Calculated properties

Au2S3SeSiZn [Cm] | r2SCANh | calculated smallest direct gap: 2.224 eV | median energy of the optical transitions: 5.892 eV
CoRhTaZn [F-43m] | DFT-PBEsol | net magnetic moment: 0.15 μB/atom